Computed values

compound	system	theory	remark	quadrupole coupling C_Q of ¹⁷O [MHz]	field-gradient asymmetry η
amorphous indium-zinc oxide (1:2 In:Zn)	O atom (bonded to 1 In and 3 Zn; to 2 In and 2 Zn without the defect; 2.00 Å from the defect) at an O vacancy (charge +2; the missing O was bonded to 5 Zn; nearest metals Zn at 2.0 Å, Zn at 2.1 Å, Zn at 2.1 Å, Zn at 2.5 Å and Zn at 2.5 Å)	r²SCAN	such values missed their lab check; a learned potential made the glass; includes a lasting rearrangement of the glass; the sign means little, as η is near 1	-2.29	0.95